Simulation summary

According to RPBE, Mg diffusion along the Σ13 (320)[001] symmetric tilt grain boundary in fcc Cu (remark: the same calculation in r2SCAN missed its lab check) has an activation enthalpy of diffusion in the [001] direction, including any defect formation enthalpy of 1.23 eV, an activation enthalpy of diffusion in the [2-30] direction, including any defect formation enthalpy of 1.53 eV, an activation energy difference relative to bulk diffusion, along the easiest direction of -0.31 eV and a Q_gb,min − Q_bulk + E_seg of -0.93 eV.
At the PBEsol level, Si self-diffusion along the Σ19 (331)[1-10] symmetric tilt grain boundary in diamond-cubic Si (charge 0) (remark: not checked against measurements; a filled level lies in the conduction band, so the defect's own charge may not be the cell's) shows an activation enthalpy of diffusion in the [1-10] direction, including any defect formation enthalpy of 2.34 eV.